Computed values

* Ba3Ta2O7 in I4/mmm: r²SCAN net magnetic moment 0.00 μB per atom
* CuZn3O(PO4)2 in C2/m: r²SCAN net magnetic moment 0.00 μB per atom
* ZrNb2Te6 in C2/m: r2SCAN+rVV10 net magnetic moment 0.00 μB per atom
* KBa7W8O32 in I-4: r²SCAN (remark: the magnetic order is undecided) net magnetic moment 0.02 μB per atom
* antiperovskite Ca3PbO in Pm-3m: r2SCAN+rVV10 net magnetic moment 0.00 μB per atom
* ZnIn2SnO6 in Ibca: r²SCAN net magnetic moment 0.00 μB per atom
* Zn3Ga2Se6 in P3m1: r2SCAN+rVV10 net magnetic moment 0.00 μB per atom
* Hf4Bi3Te in Pmmn: r²SCAN net magnetic moment 0.00 μB per atom
* CaMg8Hg3Se12 in P1: HSEsol net magnetic moment 0.00 μB per atom
* ZrSnF6 in P2/c: r²SCAN net magnetic moment 0.00 μB per atom
* tetragonal beta-bismuth sesquioxide: HSE06 net magnetic moment 0.00 μB per atom
* NbVC in P3m1: r²SCAN net magnetic moment 0.00 μB per atom
* Hf4Re3Al in Pmmm: r²SCAN net magnetic moment 0.00 μB per atom
* LiAgI2 in P3m1: r2SCAN+rVV10 net magnetic moment 0.00 μB per atom
* Ti2Rh3Cu in P4/mmm: r²SCAN net magnetic moment 0.00 μB per atom
* Hf5B6 in Cmmm: r²SCAN net magnetic moment 0.00 μB per atom
* Zn2Sn2As3N in C2: r²SCAN net magnetic moment 0.00 μB per atom
* PtGeSb in Pbca: r²SCAN net magnetic moment 0.00 μB per atom
* ordered FeGa0.25Al0.75 in Pmmm: r²SCAN net magnetic moment 0.00 μB per atom
* Rh6Ga19 in C2/m: r²SCAN net magnetic moment 0.00 μB per atom
* Sc2Ni4Ga3 in Cmce: r²SCAN net magnetic moment 0.00 μB per atom
* RbFeF3 in Cmmm: r2SCAN+U net magnetic moment 0.00 μB per atom [measured: RbFeF3 (phase not stated): saturation moment per atom 0.103 μB (1.46 K, weak spontaneous moment)]
* Zn4Cr3W(P2O7)4 in P1: r2SCAN+U (remark: the magnetic order is undecided) net magnetic moment 0.18 μB per atom
* BaCaBi3 in Imm2: r2SCAN+rVV10 net magnetic moment 0.00 μB per atom
* Bi3SbSe6 in R3m: r2SCAN+rVV10 net magnetic moment 0.00 μB per atom
* CaAgO2 in C2/m: r²SCAN net magnetic moment 0.00 μB per atom
* Cu2ZnSiSe2S2 in Pmn21: r²SCAN net magnetic moment 0.00 μB per atom
* bismuth copper oxytelluride in P4/nmm: r²SCAN net magnetic moment 0.00 μB per atom
* neodymium indium oxide in Pnma: r²SCAN (remark: 4f moments left out) net magnetic moment 0.00 μB per atom
* ordered As2Te2.5Se0.5 in Cm: r2SCAN+rVV10 net magnetic moment 0.00 μB per atom
* MgGaAlO4 in P4122: HSE06 net magnetic moment 0.00 μB per atom
* GaSn2Bi in I-42d: r2SCAN+rVV10 net magnetic moment 0.00 μB per atom